- SrPtCuZn (space group R3m): DFT-HSE06 (remark: doubtful) density of electronic states g(E) within roughly 0.4 eV on either side of the Fermi level 0.311 states/eV per atom
- ZnWF6 (space group R-3): OFR2 density of electronic states g(E) within roughly 0.4 eV on either side of the Fermi level 1.007 states/eV per atom
- BaPt4In (space group F-43m), neutral He in an interstitial position (He_{i}), 24-atom simulation cell: DFT-r2SCAN (remark: doubtful) density of electronic states g(E) within roughly 0.4 eV on either side of the Fermi level 0.359 states/eV per atom
- Pd5Si (space group Cmcm), neutral O in an interstitial position (O_{i}), 36-atom simulation cell: DFT-PBEsol density of electronic states g(E) within roughly 0.4 eV on either side of the Fermi level 0.705 states/eV per atom
- Ba2Pd4GaSb3 (space group P-4m2), neutral missing Sb atom (v_{Sb}) (4-fold site), 30-atom simulation cell: MVS density of electronic states g(E) within roughly 0.4 eV on either side of the Fermi level 0.565 states/eV per atom
- FeCo3 (space group P4/nmm), neutral Co vacancy (next to 9 Co and 5 Fe), 32-atom cell: DFT-PBEsol density of electronic states g(E) within roughly 0.4 eV on either side of the Fermi level 1.047 states/eV per atom, spin polarization around the Fermi energy -64.19 %, total spin moment per cell 60.42 μ_B, maximum local spin moment 2.711 μ_B
- CaCuO2 (space group Cmmm), neutral missing Cu atom (v_{Cu}) (10-fold site), 32-atom simulation cell: DFT-HSE06 density of electronic states g(E) within roughly 0.4 eV on either side of the Fermi level 0.163 states/eV per atom
- W2RhAl5 (space group P4/mmm), neutral Al vacancy (next to 8 Al and 4 W), 32-atom cell: MS-PBEl density of electronic states g(E) within roughly 0.4 eV on either side of the Fermi level 0.664 states/eV per atom